Simulation summary

With the study of a defect (r2SCAN, against HSE06's band edges), we obtain for hydrogen in an interstitial position (H_i) in ZnSc2O4 spinel a ΔHf of the defect at EF = E_VBM + Eg/2 in its most favorable growth limit of 0.79 eV.